DFT results

crystal; symmetry; case; method; remark; result
H atom transfer from adsorbed SiHF to the Si-terminated (112) surface of tetragonal MoSi2, leaving SiF*; -; -; r2SCAN+rVV10//rev-vdW-DF2; "the same calculation in rev-vdW-DF2 missed its lab check; the surface itself rearranges"; reaction barrier measured from the adsorbed reactant 0.66 eV
antimony-doped ZrO2 in the polar Pca2_1 phase, Sb on 12.5% of cation sites with compensating V_O on 3.12% of O sites; -; all stresses relaxed to zero, one SQS model Zr28Sb4O62, homogeneous (not domain-wall) switching with polar and spacer layers swapped; DFT (LDA); not checked against measurements; "switching barrier E_b 29.2 meV per formula unit; energy offset of the reversed-polarization state from the starting state, without dopant migration 27.6 meV per formula unit; spontaneous polarisation along c, taken as half the switched charge 42.6 μC/cm2"
gaseous Re(O)H; -; name: hydridooxorhenium; PBE0-D3(BJ)//ωB97X-D3(BJ); "not checked against measurements; a ground state's spin is unsure"; "ionisation energy (vertical) 8.72 eV; IE_ad 8.59 eV; VEA 1.19 eV; AEA 1.29 eV"
monoclinic HfO2(001) on amorphous SiO2; -; "O atom (bonded to 1 Si at 1.67 Å and 1 Hf at 1.92 Å with an angle of 137°; bonded to the added Hf; 2.4 Å into the amorphous SiO2 from the interface) at interstitial Hf (charge -2; 1.1 Å into the amorphous SiO2 from the interface) in a stack"; PBEsol ΔSCF on HSE06 geometries; "atoms' shifts narrowly missed their lab check; one small model of the interface; includes a wider rearrangement of the stack; atoms move off their sites"; "O 1s core-level shift relative to the same atom in the defect-free structure -2.92 eV; ΔE_B^initial(O 1s) vs. the same atom without the defect -1.96 eV; final-state component of the O 1s CLS vs. the same atom in the defect-free cell -0.96 eV"
Al3Sc; #221; isolated 1.02 nm thick (100) slab, 5 atomic layers thick, Al-terminated top and bottom, top side covered with 6 ordered Cl adatoms per nm², current in the [010] direction at 300 K; PBEsol on rescaled r2SCAN geometries; not checked against measurements; "G_ball/W (ΔE_F = -0.2 eV) 6.11 G₀/nm; G_ball/W (ΔE_F = -0.1 eV) 5.48 G₀/nm; G_ball/W (ΔE_F = +0.1 eV) 6.40 G₀/nm; G_ball/W (ΔE_F = +0.2 eV) 7.03 G₀/nm"
gas-phase reaction Cu(nacnac)(SMe2) → Cu(nacnac) + Me2S; -; nacnac: N,N'-dimethyl-2,4-pentanediiminato; PBE0-D3(BJ); -; "reactant Cu-S distance to the leaving group 2.146 Å; total Wiberg-Mayer bond index to the leaving ligand 0.37; reciprocal of the compliance constant of the bond that breaks 121 N/m; Bader charge of the leaving ligand in the reactant 0.06 e; bond snapping energy (electronic, unrelaxed fragments) 130 kJ mol⁻¹"
amorphous multicomponent oxide with In, Ga and Zn cations in a mole ratio of 1:3:6; -; "Zn atom (bonded to 4 O; 3.97 Å from the defect) at interstitial H (charge -1; as H on metal; nearest metals Ga at 1.6 Å, Zn at 2.1 Å, In at 2.7 Å, Zn at 3.2 Å and Ga at 3.3 Å)"; DFT (r2SCAN); "not checked against measurements; a learned potential made the glass; usually not the lowest form at this charge; includes a lasting rearrangement of the glass; without the cell's charged background, about 0.2 eV higher per unit of positive charge; with the core hole its sign may differ"; "initial-state Zn 1s core-level binding energy shift relative to the Zn average in the defect-free film -0.28 eV; defect-induced initial-state shift in the Zn 1s binding energy of the same atom -0.01 eV"
reaction Si3H8* → SiH3SiHSiH3* + H* on Ru/Si-terminated CsCl-type RuSi(110) precovered with 1.2 dmbd per nm²; -; 1.7 nm² cell, dmbd: 2,3-dimethylbutadiene; RPBE//rev-vdW-DF2; "an adsorbate has partly split; it may split as it lands; the surface itself rearranges"; reaction barrier measured from the adsorbed reactant 0.84 eV
gas-phase dissociation CF3COMe⁻ → CF3⁻ + CH3CO; -; parent molecule: 1,1,1-trifluoroacetone; ωB97M-V//ωB97X-D3(BJ); not checked against measurements; dissociation energy (T = 0 K) 1.98 eV
clean (110) facet of W; -; bis(tert-butylimido)bis(dimethylamido)molybdenum adsorbed, 1.48 nm² surface unit cell; RPBE//r2SCAN+rVV10; not checked against measurements; molecular E_ads, negative for exothermic adsorption -0.54 eV
elementary step cyclo[C(CH2CH3)CH2CH2CH2CH2CH]* → cyclo[C(CH2CH3)CH2CH2CH2CHCH]* + H* on the Mo(110) surface; -; -; optB88-vdW//rev-vdW-DF2; not checked against measurements; energy change of the surface reaction, each species adsorbed on its own -0.46 eV
reaction Co(acac)3(g) + SiH3N(CH3)2(g) → CoSi(s) + 2 CH2CCHCCH(g) + HCN(g) + 6 CO(g) + 21/2 H2(g); -; acac: acetylacetonate; ωB97M-V with measured sublimation enthalpies and rev-vdW-DF2's formation energy of the solid; this method missed its lab check; ΔH_rxn(298 K) 15.22 eV
Al(CH3CH(CH2)CH3)(N(CH3)2) adsorbed on Al-terminated Al3Ta(110); -; -; optB88-vdW//rev-vdW-DF2; the same calculation in rev-vdW-DF2 missed its lab check; energy of formation from Al(s), CH4(g), NH3(g) and H2(g) 2.25 eV
BaAg2Ge2; #139; r2SCAN lattice parameters and atomic positions; DFT (PBEsol); -; ⟨v_F⟩ 8.26 ×10⁵ m/s
180° (010) wall between ferroelectric domains of Pca21 orthorhombic HfO2; -; with the tetragonal pattern reversed and the polar layers shifted by half a cell, at +1% biaxial strain across the polar axis; LDA on r2SCAN+rVV10 geometries; not checked against measurements; "σ_DW 417.6 mJ/m²; barrier for rigid one-step wall motion, O staying in its cation tetrahedron 298.0 mJ/m²"
Ru(0001) with Zn on 1/4 of the lattice sites of the first layer; -; -; r2SCAN+rVV10; "the slab's magnetism may be an artefact; the added element's arrangement is assumed"; work function φ 4.96 eV
HfCp(NMe2)3 adsorbed on bare Ta(110); -; coverage 0.81 per nm², intact; r2SCAN+rVV10; -; "shortest N-Ta bond length between adsorbate and surface 2.24 Å; largest change in hafnium-nitrogen bond length on adsorption 0.198 Å; largest change in hafnium-carbon bond length on adsorption 0.107 Å; largest change in carbon-nitrogen bond length on adsorption 0.029 Å"
reaction in which aqueous peracetic acid oxidizes the silicon–hydrogen bond of the Si(GeH3)2(SiH3)-H cluster model for SiGe; -; extra explicit H2O: 3, etchant: 1 mol/L, mechanism: one-step oxidation; ωB97M-V/C-PCM//B3LYP-D4; "this method missed its lab check; B3LYP-D4 and ωB97M-V disagree, so the saddle may be misplaced; probably too high, as this functional overestimates saddles with a long O-O bond"; "maximum Gibbs energy rise from the reactants or any minimum to a later transition state at 25 °C 157.2 kJ mol⁻¹; decadic logarithm of the Eyring–Polanyi rate per bond in s⁻¹ at 25 °C with etchant at 1 mol dm⁻³ -14.7"
amorphous multicomponent oxide with In, Ga and Zn cations in a mole ratio of 3:1:2; -; O atom (neighbours Ga at 1.84 Å (which has 4 O), Zn at 2.00 Å (4 O), In at 2.25 Å (6 O)), defect-free, melt-quenched sample 5; HSE06 ΔSCF on r2SCAN geometries; "not checked against measurements; a learned potential made the glass"; O 1s BE shift vs. mean O BE of the defect-free film -0.05 eV
an O vacancy near the interface of amorphous Al2O3 on amorphous SiO2; -; 0.6 Å into the amorphous Al2O3 from interface 1, at a site bonded to 1 Al + 1 Si; hybrid DFT (HSE06); one site in one model; "total spin magnetization in charge state 0 0.00 μB; shortest distance between neighbouring atoms across the vacancy, Si-Al, charge state 0 2.39 Å"
RuAl; Pm-3m; step along [010] on the Al-ended (100) surface, unreconstructed, one layer high, from the vicinal (301) surface with terraces 8.9 Å wide, second lowest-energy edge termination in PBEsol at midway chemical potentials, whose least coordinated atom is Al with 8 neighbours, with 0.5 fewer Al atoms per period than the crystal and its terraces would have; DFT (PBEsol); -; "reduction in step energy per period due to relaxation -212 meV; total coordination deficit per step period relative to the terraces (r_cut = 3.09 Å) 2; period along the step edge 2.98 Å; height of the surface step 2.98 Å"
wurtzite GaN; -; arsenic substitutional on gallium (As_Ga), charge 0, atom: N with 4 Ga at 1.87 to 2.21 Å, 2.7 Å from the defect; HSE06 ΔSCF on r2SCAN geometries; such values missed their lab check; ΔE_B(N 1s) relative to the perfect crystal -1.51 eV
hexagonal La2O3; P-3m1; interstitial Ag; DD-RSH-CAM; -; "distance between Ag and its nearest neighbor O in the +3 charge state 2.25 Å; distance between Ag and its nearest neighbor O in the +2 charge state 2.23 Å; distance between Ag and its nearest neighbor O in the +1 charge state 2.42 Å; distance between Ag and its nearest neighbor O in the -1 charge state 2.52 Å"
2H-MoS2; #194; ruthenium interstitial defect (Ru_i); r2SCAN+rVV10 with HSE06 band edges; "a lower state may be missing; such peaks were too low in GaN"; luminescence band maximum for radiative capture of a hole by the defect with charge -1 0.76 eV